First-principles data

RPBE on r²SCAN+rVV10 geometries run on (001)-oriented polar orthorhombic HfO2 film (space group Pca2_1) between two short-circuited IrAl(110) electrodes, 8 cation planes thick, CsCl-type IrAl strained to fit the film, abrupt single-domain model, polarization counted from cubic fluorite, polarized from bottom to top, with one O moved from the film's outermost layer into the electrode at the top interface, one per 79 Å², neutral cell (remark: the same calculation in r2SCAN+rVV10 missed its lab check) finished: O transfer energy from the film into the electrode = 4.03 eV
PBEsol on r²SCAN+rVV10 geometries run on a shorted capacitor of polar (Pca21) HfO2 (001) between Si-ended WSi2(001) electrodes, 8 cation planes thick, tetragonal WSi2 strained to fit the film, abrupt single-domain model, polarization counted from cubic fluorite, polarized from bottom to top, with one O moved from the film's outermost layer into the electrode at the bottom interface, one per 52 Å², neutral cell (remark: the same calculation in r2SCAN+rVV10 missed its lab check) finished: O transfer energy from the film into the electrode = 3.61 eV